Calculated properties

SbSeBr [P63mc, #186] by r2SCAN+D3(BJ) -> volume 29.9 Å^3/atom
SbInO3 [Pnma] by r2SCAN meta-GGA -> volume 13.5 Å^3/atom
SrPd2GeP [I4mm, #107] by SevenNet-l3i5 (machine-learned potential) -> volume 19.2 Å^3/atom
Sr2Ca2Bi2Se [I4/mmm], at 4 GPa by r2SCAN+rVV10 -> volume 32.4 Å^3/atom